{"compound": "Li3Mo2AlO6 (100)", "space_group": "C2/m", "system": "9.0 Å slab", "method": "DFT (LDA)", "mean nearest-neighbour distance [Å]": 1.919, "extent of the slab's atomic coordinates along the surface normal [Å]": 7.585, "shortest nearest-neighbor distance [Å]": 1.781}
{"compound": "hafnium carbide", "system": "thin film exposing the (001) face, t ≈ 12 Å, outermost Hf atoms replaced with Ti", "method": "DFT-PBEsol", "mean nearest-neighbour distance [Å]": 2.188, "z_max − z_min of the atomic positions [Å]": 9.078, "nearest-neighbor distance between a substituted site and the rest of the film [Å]": 2.074}
{"compound": "silver diphosphide (001)", "space_group": "P21/c", "system": "7.1 Å slab", "method": "DFT-PBEsol", "mean nearest-neighbour distance [Å]": 2.244, "extent of the slab's atomic coordinates along the surface normal [Å]": 5.971, "shortest nearest-neighbor distance [Å]": 2.104}
{"compound": "B3 magnesium oxide (110)", "system": "9.6 Å slab", "method": "DFT (LDA)", "mean nearest-neighbour distance [Å]": 1.915, "extent of the slab's atomic coordinates along the surface normal [Å]": 7.907, "shortest nearest-neighbor distance [Å]": 1.859}
{"compound": "BiSbSeTe2", "space_group": "R3m", "system": "nanosheet, layer count 1", "method": "PBE+D3(BJ)", "mean nearest-neighbour distance [Å]": 3.005, "z_max − z_min of the atomic positions [Å]": 7.176, "lattice constant a [Å]": 4.209}
{"compound": "AlNO4 (100)", "space_group": "I-4", "system": "9.2 Å slab", "method": "DFT-PBE", "mean nearest-neighbour distance [Å]": 1.417, "extent of the slab's atomic coordinates along the surface normal [Å]": 10.88, "shortest nearest-neighbor distance [Å]": 1.209}
{"compound": "nickel monosilicide (100)", "space_group": "Pmmn", "system": "8.8 Å slab", "method": "DFT (r2SCAN)", "mean nearest-neighbour distance [Å]": 2.292, "extent of the slab's atomic coordinates along the surface normal [Å]": 7.334, "shortest nearest-neighbor distance [Å]": 2.244}
{"compound": "VPtSi", "system": "thin film exposing the (110) face, around 8 Å in thickness, indices relative to the ordered structure's axes, outermost Si exchanged for Zr", "method": "DFT-PBEsol", "mean nearest-neighbour distance [Å]": 2.483, "z_max − z_min of the atomic positions [Å]": 7.063, "nearest-neighbor distance between a substituted site and the rest of the film [Å]": 2.661}
{"compound": "bcc iron (111)", "system": "4.9 Å slab", "method": "DFT-PBE", "mean nearest-neighbour distance [Å]": 2.412, "extent of the slab's atomic coordinates along the surface normal [Å]": 3.870, "shortest nearest-neighbor distance [Å]": 2.385}
{"compound": "CoNiAl5 (010)", "space_group": "Cm", "system": "7.0 Å slab", "method": "DFT-PBEsol", "mean nearest-neighbour distance [Å]": 2.417, "extent of the slab's atomic coordinates along the surface normal [Å]": 7.160, "shortest nearest-neighbor distance [Å]": 2.354}
{"compound": "PtPdSi2", "space_group": "Pmn21", "system": "(100) surface, 7.1 Å film", "method": "DFT-PBEsol", "mean nearest-neighbour distance [Å]": 2.376, "extent of the slab's atomic coordinates along the surface normal [Å]": 5.292, "shortest nearest-neighbor distance [Å]": 2.340}
{"compound": "cobalt", "system": "thin film exposing the (001) face, t ≈ 14 Å, outermost Co atoms replaced with Rh", "method": "DFT-PBEsol", "mean nearest-neighbour distance [Å]": 2.450, "z_max − z_min of the atomic positions [Å]": 12.42, "nearest-neighbor distance between a substituted site and the rest of the film [Å]": 2.560}